DFT results

PBEsol gives InAl2As3 (space group Imm2) (using the InAl2P3 cell parameters) a minimum optical phonon frequency ω_min at the Γ point (imaginary modes negative) of 46.86 cm^-1.
MACE-MPA-0 (machine-learned potential) gives ordered AlP0.5Sb0.5 (space group P-4m2) a minimum optical phonon frequency ω_min at the Γ point (imaginary modes negative) of 104.8 cm^-1.
vdW-DF-cx predicts that KTlAl2Cl8 (space group Cmmm) has a minimum optical phonon frequency ω_min at the Γ point (imaginary modes negative) of -68.67 cm^-1.
SevenNet-0 (machine-learned potential) gives Ag3ClBr2 (space group P-3m1) a minimum optical phonon frequency ω_min at the Γ point (imaginary modes negative) of -28.78 cm^-1.
PET-OMat-S (machine-learned potential) gives IrCoNiPdSi8 (space group R3m) a minimum optical phonon frequency ω_min at the Γ point (imaginary modes negative) of 52.08 cm^-1.
SevenNet-0+D3(BJ) (machine-learned potential) predicts that Ba2PbHfO6 (space group P4/mmm) has a minimum optical phonon frequency ω_min at the Γ point (imaginary modes negative) of 73.80 cm^-1.
PET-OMat-S (machine-learned potential) gives TaN (space group P63/mmc) (biaxially strained by -1.5% in the (0001) plane) a minimum optical phonon frequency ω_min at the Γ point (imaginary modes negative) of 122.5 cm^-1.
PET-OMAD-S (machine-learned potential) predicts that ZrNb7N8 (space group Cmmm) has a minimum optical phonon frequency ω_min at the Γ point (imaginary modes negative) of -225.7 cm^-1.
PET-OMAD-S (machine-learned potential) predicts that Ga2AlPAs2 (space group I-4m2) has a minimum optical phonon frequency ω_min at the Γ point (imaginary modes negative) of 72.58 cm^-1.
PET-OMat-S (machine-learned potential) predicts that TaTiWC3 (space group I4mm) has a minimum optical phonon frequency ω_min at the Γ point (imaginary modes negative) of 109.3 cm^-1.
PBEsol gives h-ScN a minimum optical phonon frequency ω_min at the Γ point (imaginary modes negative) of 240.1 cm^-1.
EAM (force field) predicts that FeCoNi2 (space group I-4m2) has a minimum optical phonon frequency ω_min at the Γ point (imaginary modes negative) of 192.8 cm^-1.